First-principles data

Rh5Pt4 (space group I4/mmm), (001) surface, 5.8 Å film | hybrid DFT (HSE06) (remark: doubtful) | electronic DOS in a window of about ±0.2 eV centered on the Fermi energy: 0.987 states/eV per atom
Hf1 Si2 Ta3(110) (space group #42), 8.8 Å thick film | hybrid DFT (HSE06) | electronic DOS in a window of about ±0.2 eV centered on the Fermi energy: 0.443 states/eV per atom
Al2 Cu1 Ru3(10-10) (space group #164), 14.5 Å thick film | DFT (r2SCAN) | electronic DOS in a window of about ±0.2 eV centered on the Fermi energy: 0.830 states/eV per atom
dibarium nitride(10-11) (space group #166), 10.1 Å thick film | hybrid DFT (HSE06) | electronic DOS in a window of about ±0.2 eV centered on the Fermi energy: 0.331 states/eV per atom
Ir2 Rh1(001) (space group #141), 17.2 Å thick film | DFT (PBEsol) | electronic DOS in a window of about ±0.2 eV centered on the Fermi energy: 1.064 states/eV per atom
Hf4 N4 Nb1(001) (space group #87), 9.1 Å thick film | DFT (PBEsol) | electronic DOS in a window of about ±0.2 eV centered on the Fermi energy: 0.363 states/eV per atom
Al1 Pd1 Ti1(10-10) (space group #194), 7.7 Å thick film | MS-B86bl | electronic DOS in a window of about ±0.2 eV centered on the Fermi energy: 0.953 states/eV per atom
MgPd3Cu2 (space group P-3m1) | DFT (r2SCAN) | electronic DOS in a window of about ±0.2 eV centered on the Fermi energy: 0.202 states/eV per atom
As2 Fe1 U1(100) (space group #129), 3.9 Å thick film | PBEsol+SOC | electronic DOS in a window of about ±0.2 eV centered on the Fermi energy: 1.487 states/eV per atom | maximum atom-resolved spin moment: 0.787 μ_B | maximum absolute local orbital moment: 1.012 μ_B
Cr3 Ge2 V3 (space group #155) | DFT (PBEsol) | electronic DOS in a window of about ±0.2 eV centered on the Fermi energy: 0.488 states/eV per atom | VRH shear modulus G: 132.0 GPa | polycrystalline Young's modulus (Hill): 332.1 GPa | c11: 400.6 GPa | c12: 139.1 GPa | c13: 147.9 GPa
Ga4 Sc1 V2(101) (space group #139), 12.0 Å thick film | DFT (r2SCAN) | electronic DOS in a window of about ±0.2 eV centered on the Fermi energy: 0.697 states/eV per atom
Mg4 Pd1 Zn2 (space group #166) | WC | electronic DOS in a window of about ±0.2 eV centered on the Fermi energy: 0.320 states/eV per atom
La2 O1 Sn1, (001) film, thickness: approx. 9 Å, indexing: ordered cell, substitution: Y for outermost La | DFT (r2SCAN) | electronic DOS in a window of about ±0.2 eV centered on the Fermi energy: 0.227 states/eV per atom
Zr2AgIn (space group P4/mmm), (110) surface, 4.4 Å film | r2SCAN+rVV10 | electronic DOS in a window of about ±0.2 eV centered on the Fermi energy: 1.384 states/eV per atom
La3Co2Ge4 (space group C2/m) | DFT (r2SCAN) | electronic DOS in a window of about ±0.2 eV centered on the Fermi energy: 0.503 states/eV per atom
Ca1 Sn2 Sr1 Zn2(11-20) (space group #156), 7.0 Å thick film | hybrid DFT (HSE06) | electronic DOS in a window of about ±0.2 eV centered on the Fermi energy: 0.245 states/eV per atom
Mo4 Ta1 W3 (space group #71) | r2SCAN+SOC | electronic DOS in a window of about ±0.2 eV centered on the Fermi energy: 0.444 states/eV per atom
Cr4N (space group Fdd2) | DFT (PBEsol) | electronic DOS in a window of about ±0.2 eV centered on the Fermi energy: 1.071 states/eV per atom | VRH shear modulus G: 114.5 GPa | polycrystalline Young's modulus (Hill): 303.5 GPa | Poisson's ratio (Voigt–Reuss–Hill average): 0.325 | isotropic aggregate VP: 7.814 km s⁻¹ | transverse sound velocity vt of the polycrystalline aggregate: 3.981 km s⁻¹
Ge2 Hf1 Ni2 (space group #129) | WC | electronic DOS in a window of about ±0.2 eV centered on the Fermi energy: 0.450 states/eV per atom
As2 Ba1 La1 Ni2(11-20) (space group #164), 8.2 Å thick film | MS1 | electronic DOS in a window of about ±0.2 eV centered on the Fermi energy: 0.911 states/eV per atom
Ni2SnSb, (010) film, about 10 Å thick (on the ordered crystal's own axes) | hybrid DFT (HSE06) | electronic DOS in a window of about ±0.2 eV centered on the Fermi energy: 0.428 states/eV per atom
Cu4 La3 Ru2(110) (space group #12), 7.8 Å thick film | TASK | electronic DOS in a window of about ±0.2 eV centered on the Fermi energy: 0.348 states/eV per atom
B2 uranium antimonide(110), 10.4 Å thick film | PBEsol+SOC | electronic DOS in a window of about ±0.2 eV centered on the Fermi energy: 2.674 states/eV per atom | maximum atom-resolved spin moment: 2.366 μ_B | maximum absolute local orbital moment: 2.665 μ_B
Co2 Ni1 Pd2(11-20) (space group #160), 6.5 Å thick film | hybrid DFT (HSE06) (remark: doubtful: the run may have ended in a false, metastable or unconverged electronic or spin state) | electronic DOS in a window of about ±0.2 eV centered on the Fermi energy: 0.226 states/eV per atom | spin polarisation of the electronic states near the Fermi level: 2.26 % | maximum atom-resolved spin moment: 2.250 μ_B
As1 Pt1 Sr1, (11-20) film, thickness: approx. 11 Å, indexing: ordered cell, substitution: Ca for outermost Sr | MS1 | electronic DOS in a window of about ±0.2 eV centered on the Fermi energy: 0.505 states/eV per atom
platinum(110) (space group #139), 11.9 Å thick film | WC | electronic DOS in a window of about ±0.2 eV centered on the Fermi energy: 1.190 states/eV per atom
Ag1 Cu7 (space group #123) | HSE03 | electronic DOS in a window of about ±0.2 eV centered on the Fermi energy: 0.238 states/eV per atom
cobalt(0001) (space group #191), 10.4 Å thick film | HISS (remark: doubtful: the cells may be in different spin or electronic states, so their differences needn't come from the stated change) | electronic DOS in a window of about ±0.2 eV centered on the Fermi energy: 0.118 states/eV per atom | spin polarisation of the electronic states near the Fermi level: 96.01 % | maximum atom-resolved spin moment: 2.188 μ_B
Ag7 Cu3(110) (space group #123), 8.1 Å thick film | DFT (r2SCAN) | electronic DOS in a window of about ±0.2 eV centered on the Fermi energy: 0.250 states/eV per atom
Al1 Pd1 Zr2, (110) film, approx. thickness 11 Å, Ga instead of the outermost Al | HISS | electronic DOS in a window of about ±0.2 eV centered on the Fermi energy: 0.468 states/eV per atom
copper germanide (space group #221) | optPBE-vdW | electronic DOS in a window of about ±0.2 eV centered on the Fermi energy: 0.318 states/eV per atom | average Fermi velocity: 9.879 10⁵ m/s
V3Cu (space group Cmmm), (010) surface, 3.9 Å film | vdW-DF-C09 | electronic DOS in a window of about ±0.2 eV centered on the Fermi energy: 1.245 states/eV per atom